monoclinic TiPt₈Zn₂ [C2/m, no. 12] was studied in r2SCAN, where its L* equals 84, its color coordinate a* equals 0.00, its b* coordinate in CIELAB colour space equals 0.00 and its chroma C* equals 1. Within r2SCAN+rVV10, orthorhombic C₁₅H₁₄N₂ [Fdd2, no. 43] is found to have an E_above_hull of 178 meV/atom, a cohesive energy (E_coh) of 5.09 eV atom⁻¹ and a density of 1.35 g/cm3.